Relaxed structures from a DFT study of interstitial Cu at the Sb core of the 30° Shockley partial in GaSb (F-43m)

They can include metastable forms and reference structures, such as a clean host or a free molecule. Learned potentials proposed many of the starting structures, and made any amorphous part.

The defect in the dipole's cell (CuGa288Sb288, charge +1), relaxed in r2SCAN:
577
Lattice="23.1983 -21.2788 1.0439 21.9976 21.2788 -0.9209 0 0 17.3492" pbc="T T T"
Sb 13.517 10.182 -0.387
Ga 31.075 11.059 -0.31
Sb 18.606 6.638 -0.196
Sb 26.13 6.621 -0.163
Ga 21.118 7.511 -0.161
Ga 28.625 7.5 -0.22
Sb 21.087 10.166 -0.175
Sb 28.591 10.153 -0.226
Ga 23.593 11.045 -0.17
Ga 16.044 11.055 -0.247
Sb 16.07 13.718 -0.218
Ga 26.089 14.588 -0.165
Sb 23.711 3.084 -0.077
Ga 18.675 3.985 -0.125
Ga 26.205 3.969 -0.104
Sb 23.591 13.702 -0.132
Ga 18.593 14.595 -0.143
Sb 26.116 17.244 -0.083
Sb 18.658 17.253 -0.054
Ga 21.179 18.154 -0.025
Sb 14.009 -0.447 0.131
Ga 23.835 0.432 0.053
Ga 16.47 0.454 0.06
Sb 19.028 -3.998 0.258
Ga 14.045 -3.087 0.331
Ga 29.069 -3.098 0.266
Sb 31.693 -7.503 0.434
Sb 34.228 -3.878 0.435
Ga 11.584 -6.847 0.507
Ga 34.211 -6.564 0.536
Sb 11.558 -4.168 0.534
Sb 9.055 -7.583 0.623
Ga 6.6 -3.122 0.771
Ga 36.774 -3.038 0.931
Sb 6.644 -0.447 0.933
Ga 4.206 0.484 1.048
Sb 44.596 -0.459 1.183
Ga 42.12 0.445 1.248
Sb 4.564 3.124 1.306
Sb 36.936 -0.393 1.409
Ga 7.118 3.993 1.374
Sb 7.178 6.653 1.478
Ga 37.32 4.045 1.626
Sb 37.36 6.684 1.666
Ga 9.715 7.503 1.692
Sb 12.36 3.051 1.828
Sb 34.833 3.217 1.827
Ga 32.36 7.556 1.8
Sb 32.337 10.198 1.83
Ga 12.257 11.098 1.754
Ga 14.868 3.981 1.95
Sb 14.812 6.639 1.863
Sb 29.887 6.631 1.938
Sb 17.312 10.177 1.935
Sb 10.362 -0.662 2.001
Ga 29.949 3.974 2.006
Sb 22.375 6.625 2.017
Ga 17.332 7.519 1.957
Ga 24.877 7.502 2.007
Sb 24.842 10.156 1.995
Ga 27.34 11.034 1.952
Ga 19.828 11.053 1.991
Sb 19.84 13.711 2.029
Sb 27.329 13.686 1.982
Ga 22.349 14.596 2.048
Sb 32.521 -0.439 2.133
Sb 19.945 3.094 2.068
Sb 27.465 3.085 2.067
Ga 22.448 3.972 2.079
Sb 22.399 17.253 2.136
Ga 24.904 18.153 2.114
Sb 25.134 -0.455 2.212
Ga 20.103 0.447 2.243
Ga 27.627 0.432 2.169
Ga 22.765 -17.267 2.35
Sb 17.612 -0.443 2.291
Ga 12.732 0.446 2.264
Sb 20.263 -18.168 2.384
Sb 22.834 -14.611 2.43
Ga 25.344 -13.725 2.441
Ga 22.837 -6.641 2.44
Sb 22.78 -3.988 2.377
Ga 17.761 -3.092 2.407
Ga 25.282 -3.105 2.378
Ga 17.852 -13.715 2.496
Sb 17.863 -11.064 2.527
Sb 25.37 -11.067 2.473
Ga 20.36 -10.182 2.476
Ga 27.885 -10.187 2.52
Sb 20.336 -7.529 2.461
Sb 27.878 -7.528 2.493
Ga 15.314 -6.662 2.531
Sb 15.277 -4.004 2.49
Sb 30.354 -3.981 2.479
Ga 32.864 -3.056 2.532
Ga 30.394 -6.64 2.576
Sb 32.942 -11.096 2.686
Ga 12.842 -10.229 2.675
Sb 12.835 -7.582 2.693
Sb 35.478 -7.501 2.741
Ga 10.311 -3.222 2.711
Ga 34.811 0.703 2.662
Ga 7.822 -6.715 2.827
Sb 7.827 -4.072 2.888
Ga 38.011 -6.654 2.984
Ga 8.097 0.459 2.996
Sb 38.066 -3.993 3.072
Ga 40.614 -3.128 3.169
Sb 3.047 -0.458 3.221
Ga 0.574 0.456 3.288
Sb 40.89 -0.474 3.402
Ga 38.424 0.389 3.506
Sb 8.431 3.072 3.528
Sb 38.541 3.08 3.738
Ga 36.111 7.552 3.849
Ga 10.997 3.888 3.921
Sb 10.995 6.578 3.893
Ga 33.626 4.166 3.987
Sb 33.59 6.774 3.981
Ga 13.515 7.503 4.005
Sb 13.518 10.181 3.951
Ga 31.089 11.048 4.024
Sb 18.6 6.632 4.143
Ga 28.635 7.512 4.113
Sb 28.595 10.163 4.111
Ga 16.041 11.062 4.092
Sb 16.06 13.728 4.124
Sb 16.153 3.096 4.162
Sb 31.21 3.088 4.159
Ga 18.67 3.977 4.217
Ga 26.207 3.967 4.231
Sb 26.141 6.622 4.172
Ga 21.112 7.509 4.177
Sb 21.087 10.165 4.161
Ga 23.594 11.048 4.167
Sb 23.602 13.705 4.202
Ga 18.584 14.597 4.202
Ga 26.104 14.593 4.17
Ga 31.278 0.406 4.313
Sb 23.715 3.086 4.258
Sb 18.639 17.254 4.298
Sb 26.15 17.252 4.25
Ga 21.157 18.152 4.32
Sb 28.808 -0.457 4.394
Sb 21.396 -0.449 4.397
Ga 23.884 0.437 4.373
Ga 16.295 0.454 4.429
Sb 23.997 -18.16 4.512
Ga 26.518 -17.259 4.527
Ga 21.515 -3.099 4.531
Sb 13.792 -0.468 4.543
Ga 19.022 -17.275 4.572
Sb 19.086 -14.617 4.646
Sb 26.594 -14.604 4.614
Ga 21.585 -13.727 4.608
Sb 21.604 -11.069 4.642
Ga 24.109 -10.184 4.638
Sb 24.091 -7.528 4.62
Ga 26.602 -6.651 4.647
Ga 19.079 -6.643 4.625
Sb 19.023 -3.991 4.567
Sb 26.548 -3.996 4.57
Ga 29.054 -3.101 4.611
Ga 29.118 -13.723 4.68
Sb 29.157 -11.06 4.703
Ga 16.606 -10.184 4.7
Sb 16.585 -7.533 4.685
Ga 14.016 -3.113 4.654
Sb 14.121 -11.091 4.803
Ga 31.683 -10.178 4.826
Sb 31.698 -7.502 4.77
Sb 34.247 -3.881 4.769
Ga 11.539 -6.662 4.85
Ga 34.22 -6.566 4.87
Sb 11.539 -3.991 4.898
Sb 9.067 -7.581 4.976
Ga 6.657 -3.14 5.109
Ga 36.817 -3.082 5.247
Sb 6.911 -0.476 5.213
Ga 34.9 0.697 5.175
Ga 4.41 0.456 5.338
Sb 44.509 -0.458 5.555
Ga 42.031 0.448 5.637
Sb 4.593 3.112 5.632
Sb 37.183 -0.465 5.692
Ga 7.134 3.984 5.692
Sb 7.191 6.647 5.802
Ga 37.345 4.056 5.92
Sb 37.365 6.694 5.994
Ga 9.722 7.502 6.021
Sb 34.875 3.196 6.076
Ga 12.257 11.1 6.091
Sb 12.32 3.032 6.186
Sb 14.799 6.622 6.206
Ga 32.352 7.568 6.184
Sb 32.338 10.205 6.186
Ga 14.847 3.957 6.294
Ga 29.939 3.979 6.305
Sb 29.88 6.635 6.277
Ga 17.322 7.509 6.295
Ga 24.879 7.501 6.339
Sb 17.309 10.169 6.269
Sb 24.84 10.153 6.331
Ga 19.827 11.046 6.327
Ga 27.337 11.029 6.291
Sb 27.32 13.68 6.327
Sb 32.748 -0.381 6.414
Sb 19.951 3.094 6.403
Sb 27.457 3.085 6.407
Ga 22.452 3.972 6.415
Sb 22.378 6.625 6.351
Sb 19.844 13.704 6.362
Ga 22.354 14.594 6.379
Ga 24.914 18.158 6.438
Ga 20.128 0.447 6.538
Sb 22.409 17.252 6.462
Sb 17.647 -0.45 6.558
Sb 25.097 -0.458 6.578
Ga 27.576 0.432 6.552
Sb 20.248 -18.166 6.728
Ga 22.755 -17.265 6.693
Sb 22.769 -3.989 6.714
Ga 17.763 -3.101 6.723
Ga 25.271 -3.108 6.716
Sb 22.828 -14.609 6.771
Ga 17.856 -13.707 6.827
Ga 25.338 -13.716 6.781
Sb 25.371 -11.059 6.811
Ga 20.354 -10.176 6.813
Sb 20.328 -7.523 6.798
Sb 27.888 -7.517 6.83
Ga 22.83 -6.642 6.781
Sb 15.284 -4.01 6.801
Sb 30.379 -3.958 6.81
Ga 12.563 0.43 6.761
Sb 17.856 -11.057 6.86
Ga 27.888 -10.178 6.86
Ga 15.318 -6.663 6.852
Ga 30.408 -6.623 6.91
Ga 32.893 -3.016 6.854
Sb 32.944 -11.097 7.021
Ga 12.847 -10.231 6.967
Sb 12.84 -7.59 6.954
Sb 35.473 -7.5 7.082
Ga 7.811 -6.726 7.167
Ga 10.295 -3.254 7.158
Ga 38.003 -6.65 7.335
Sb 7.811 -4.087 7.261
Sb 38.045 -3.987 7.44
Ga 40.588 -3.116 7.52
Sb 3.104 -0.451 7.481
Ga 7.933 0.484 7.499
Ga 0.628 0.457 7.565
Sb 10.286 -0.661 7.753
Sb 40.766 -0.452 7.799
Ga 38.28 0.481 7.945
Sb 8.391 3.094 7.885
Sb 38.511 3.14 8.087
Sb 10.984 6.586 8.234
Ga 36.108 7.557 8.182
Ga 10.973 3.902 8.269
Ga 33.642 4.001 8.298
Sb 33.625 6.659 8.304
Ga 13.509 7.505 8.343
Sb 13.518 10.182 8.287
Sb 28.589 10.15 8.448
Ga 16.044 11.055 8.427
Ga 31.07 11.061 8.359
Sb 16.172 3.093 8.496
Sb 31.176 3.116 8.484
Ga 18.676 3.988 8.549
Sb 18.607 6.64 8.478
Sb 26.129 6.62 8.512
Ga 21.118 7.512 8.513
Ga 28.624 7.498 8.453
Sb 21.087 10.167 8.5
Ga 23.593 11.046 8.505
Sb 16.071 13.718 8.457
Sb 23.589 13.702 8.542
Ga 18.593 14.596 8.531
Ga 26.087 14.588 8.508
Ga 31.406 0.473 8.556
Sb 23.71 3.083 8.597
Ga 26.204 3.968 8.57
Sb 26.116 17.243 8.591
Sb 18.658 17.253 8.621
Ga 21.178 18.154 8.649
Sb 21.342 -0.449 8.747
Sb 28.914 -0.449 8.69
Ga 23.832 0.432 8.727
Ga 16.463 0.457 8.729
Sb 24.01 -18.161 8.84
Sb 14.019 -0.474 8.817
Ga 19.018 -17.269 8.917
Ga 26.529 -17.262 8.851
Sb 26.6 -14.606 8.941
Ga 21.581 -13.724 8.948
Sb 19.009 -3.987 8.903
Sb 26.556 -3.987 8.902
Ga 21.503 -3.099 8.869
Ga 29.068 -3.098 8.94
Sb 19.079 -14.61 8.985
Ga 29.126 -13.733 9.009
Sb 21.605 -11.066 8.976
Sb 29.159 -11.067 9.037
Ga 16.593 -10.189 9.037
Ga 24.111 -10.18 8.976
Sb 16.569 -7.535 9.019
Sb 24.097 -7.524 8.954
Ga 19.064 -6.641 8.963
Ga 26.608 -6.643 8.982
Ga 14.032 -3.134 8.967
Sb 14.097 -11.071 9.135
Sb 31.693 -7.503 9.109
Sb 34.229 -3.878 9.11
Ga 31.682 -10.18 9.161
Ga 11.598 -6.828 9.161
Ga 34.212 -6.564 9.211
Sb 11.629 -4.215 9.187
Sb 9.071 -7.586 9.308
Ga 6.601 -3.127 9.447
Ga 36.775 -3.038 9.605
Sb 6.645 -0.45 9.608
Ga 4.209 0.484 9.722
Sb 44.595 -0.458 9.857
Ga 42.12 0.445 9.922
Sb 4.565 3.124 9.98
Ga 7.118 3.993 10.047
Sb 36.936 -0.393 10.083
Sb 7.179 6.653 10.152
Ga 37.318 4.05 10.298
Sb 37.356 6.689 10.332
Ga 9.715 7.504 10.365
Ga 12.257 11.099 10.428
Sb 12.359 3.053 10.501
Sb 34.833 3.216 10.501
Sb 14.813 6.639 10.537
Ga 32.36 7.555 10.472
Sb 32.338 10.195 10.497
Ga 14.867 3.981 10.622
Sb 29.886 6.629 10.612
Ga 17.331 7.519 10.632
Sb 17.312 10.177 10.61
Ga 27.34 11.034 10.625
Sb 10.363 -0.668 10.678
Sb 19.945 3.094 10.742
Sb 27.464 3.085 10.741
Ga 29.949 3.974 10.68
Sb 22.375 6.625 10.691
Ga 24.877 7.502 10.681
Sb 24.842 10.155 10.67
Ga 19.828 11.053 10.666
Sb 19.839 13.711 10.704
Sb 27.324 13.686 10.656
Ga 22.348 14.596 10.721
Sb 32.521 -0.439 10.808
Ga 27.626 0.432 10.844
Ga 22.448 3.972 10.753
Sb 22.398 17.253 10.811
Ga 24.902 18.153 10.786
Sb 25.133 -0.455 10.886
Ga 12.73 0.448 10.924
Ga 20.102 0.447 10.915
Ga 22.765 -17.266 11.024
Sb 22.775 -3.987 11.044
Sb 17.613 -0.444 10.958
Sb 20.263 -18.167 11.057
Sb 22.834 -14.611 11.104
Ga 25.344 -13.724 11.115
Sb 25.37 -11.067 11.146
Ga 20.355 -10.179 11.147
Sb 20.33 -7.525 11.127
Ga 22.833 -6.641 11.114
Sb 15.275 -3.999 11.141
Ga 17.757 -3.093 11.065
Ga 25.278 -3.106 11.05
Ga 17.85 -13.712 11.169
Sb 17.856 -11.06 11.192
Ga 27.885 -10.186 11.194
Sb 27.878 -7.528 11.167
Ga 15.299 -6.65 11.18
Sb 30.354 -3.98 11.153
Ga 32.864 -3.056 11.206
Ga 12.842 -10.229 11.332
Sb 12.83 -7.585 11.347
Ga 30.394 -6.64 11.25
Ga 10.328 -3.257 11.283
Ga 34.811 0.703 11.336
Sb 32.942 -11.095 11.36
Sb 35.478 -7.501 11.415
Ga 7.813 -6.713 11.488
Sb 7.836 -4.07 11.56
Ga 38.011 -6.654 11.658
Sb 38.066 -3.993 11.747
Ga 8.104 0.46 11.666
Ga 40.614 -3.128 11.843
Sb 3.047 -0.458 11.894
Ga 0.573 0.456 11.962
Sb 40.89 -0.473 12.077
Ga 38.423 0.39 12.18
Sb 8.429 3.073 12.202
Sb 38.54 3.082 12.409
Ga 36.111 7.545 12.521
Ga 10.993 3.893 12.591
Sb 10.994 6.581 12.566
Sb 13.518 10.182 12.626
Ga 33.626 4.164 12.662
Sb 33.589 6.772 12.653
Ga 13.515 7.504 12.679
Ga 31.091 11.047 12.688
Sb 16.153 3.095 12.835
Sb 31.209 3.087 12.833
Sb 18.6 6.632 12.817
Sb 26.141 6.622 12.846
Ga 28.635 7.511 12.786
Sb 21.087 10.165 12.836
Sb 28.597 10.163 12.785
Ga 23.594 11.048 12.842
Ga 16.041 11.062 12.767
Sb 16.06 13.728 12.799
Ga 26.101 14.594 12.843
Sb 23.715 3.086 12.932
Ga 18.67 3.977 12.89
Ga 26.207 3.967 12.905
Ga 21.112 7.509 12.852
Sb 23.599 13.705 12.877
Ga 18.584 14.597 12.877
Sb 26.149 17.253 12.922
Ga 23.885 0.437 13.048
Ga 31.278 0.405 12.987
Sb 18.639 17.254 12.973
Ga 21.157 18.152 12.995
Sb 28.808 -0.458 13.068
Sb 21.397 -0.449 13.069
Ga 16.295 0.451 13.093
Sb 23.997 -18.16 13.186
Ga 19.022 -17.275 13.246
Ga 26.518 -17.259 13.2
Sb 19.027 -3.992 13.228
Sb 26.547 -3.996 13.242
Ga 21.521 -3.099 13.203
Sb 13.789 -0.462 13.205
Sb 19.086 -14.617 13.318
Sb 26.594 -14.603 13.288
Ga 21.585 -13.727 13.282
Sb 21.603 -11.069 13.312
Ga 24.109 -10.184 13.312
Sb 16.587 -7.539 13.319
Sb 24.091 -7.528 13.292
Ga 26.602 -6.651 13.321
Ga 19.086 -6.644 13.301
Ga 13.995 -3.109 13.287
Ga 29.053 -3.102 13.284
Ga 29.118 -13.722 13.354
Sb 29.157 -11.059 13.377
Ga 16.609 -10.194 13.375
Sb 31.699 -7.501 13.445
Sb 34.248 -3.88 13.444
Sb 14.123 -11.096 13.462
Ga 31.683 -10.177 13.5
Ga 11.522 -6.648 13.478
Ga 34.22 -6.566 13.544
Sb 11.521 -3.982 13.532
Sb 9.057 -7.582 13.637
Ga 6.655 -3.137 13.77
Ga 34.9 0.697 13.849
Ga 36.817 -3.082 13.921
Sb 6.91 -0.473 13.881
Ga 4.409 0.457 14.011
Sb 44.509 -0.458 14.23
Ga 42.031 0.447 14.311
Sb 4.592 3.113 14.306
Sb 37.184 -0.464 14.366
Ga 7.133 3.986 14.365
Sb 7.19 6.649 14.477
Ga 37.346 4.054 14.594
Sb 37.367 6.692 14.667
Ga 9.722 7.503 14.696
Sb 34.876 3.196 14.751
Ga 12.256 11.101 14.766
Sb 12.317 3.039 14.857
Sb 14.799 6.622 14.88
Ga 32.353 7.563 14.857
Sb 17.309 10.169 14.944
Sb 32.331 10.203 14.859
Ga 14.848 3.957 14.967
Ga 29.94 3.978 14.98
Sb 22.378 6.624 15.026
Sb 29.879 6.634 14.951
Ga 17.322 7.509 14.97
Ga 24.88 7.5 15.014
Sb 24.841 10.153 15.006
Ga 19.827 11.046 15.002
Ga 27.338 11.029 14.965
Sb 19.844 13.704 15.037
Sb 27.318 13.68 15.001
Sb 32.749 -0.381 15.088
Sb 19.95 3.094 15.078
Sb 27.457 3.085 15.082
Ga 22.452 3.971 15.09
Ga 22.353 14.594 15.054
Sb 22.41 17.252 15.138
Ga 24.914 18.159 15.111
Sb 17.646 -0.447 15.231
Ga 20.134 0.446 15.212
Ga 27.577 0.432 15.227
Sb 25.098 -0.458 15.253
Sb 20.248 -18.166 15.401
Ga 22.755 -17.265 15.367
Sb 22.828 -14.609 15.444
Sb 15.324 -3.963 15.432
Sb 22.772 -3.989 15.388
Ga 17.849 -3.089 15.421
Ga 25.274 -3.108 15.391
Ga 12.549 0.435 15.413
Ga 17.859 -13.712 15.501
Ga 25.338 -13.716 15.455
Sb 17.862 -11.061 15.534
Sb 25.371 -11.059 15.484
Ga 20.36 -10.18 15.487
Ga 27.888 -10.178 15.534
Sb 20.333 -7.527 15.472
Sb 27.889 -7.517 15.504
Ga 15.375 -6.703 15.504
Ga 22.835 -6.642 15.455
Sb 30.378 -3.958 15.484
Ga 32.893 -3.016 15.528
Sb 12.803 -7.655 15.575
Ga 30.408 -6.623 15.584
Sb 32.944 -11.097 15.696
Ga 12.869 -10.327 15.668
Sb 35.472 -7.499 15.757
Ga 7.805 -6.719 15.824
Ga 10.28 -3.238 15.787
Sb 7.802 -4.081 15.929
Ga 38.002 -6.649 16.01
Sb 38.045 -3.986 16.115
Ga 40.588 -3.116 16.195
Sb 3.104 -0.451 16.155
Ga 0.627 0.457 16.24
Ga 7.922 0.49 16.169
Sb 10.278 -0.655 16.418
Sb 40.767 -0.453 16.473
Ga 38.28 0.48 16.619
Sb 8.389 3.097 16.559
Cu 13.545 -5.425 16.722
Sb 38.512 3.14 16.762
Ga 10.972 3.902 16.945
Sb 10.983 6.586 16.909
Ga 36.114 7.54 16.862
Ga 33.642 4.001 16.973
Sb 33.625 6.659 16.981
Ga 13.509 7.505 17.018
Ga 31.407 0.473 17.231
Sb 16.17 3.09 17.171
Sb 31.176 3.116 17.159
Sb 21.343 -0.449 17.424
Sb 28.914 -0.449 17.365
Sb 24.009 -18.161 17.514
Ga 26.528 -17.261 17.526
Ga 21.52 -3.098 17.548
Ga 19.019 -17.271 17.592
Sb 26.6 -14.606 17.616
Ga 21.583 -13.726 17.623
Sb 24.099 -7.525 17.63
Ga 19.079 -6.652 17.642
Sb 26.557 -3.987 17.578
Sb 19.081 -14.612 17.66
Ga 29.126 -13.733 17.684
Sb 21.607 -11.068 17.652
Sb 29.158 -11.067 17.712
Ga 16.61 -10.2 17.716
Ga 24.113 -10.181 17.651
Sb 16.58 -7.544 17.708
Ga 26.611 -6.643 17.656
Sb 14.117 -11.087 17.844
Ga 31.682 -10.18 17.836
